Crystal	Case	Method	ΔE_CO* (r2SCAN) [eV]
bcc Nb(1 0 0) slab	slab: large	r²SCAN	-3.626